When Ba2Sr2Zn3Si5 in P-6m2 is calculated with r²SCAN, the average interband contribution to Im(ε) in the 800–2500 nm range is 11. We ran HSE on LiPaBr<sub>6</sub> in C2/m, monoclinic and found that its calculated smallest valence-to-conduction band separation at the same k-point is 3.33 eV, its calculated band gap in the presence of spin-orbit coupling is 3.10 eV and its calculated smallest same-k valence-to-conduction gap with SOC is 3.12 eV.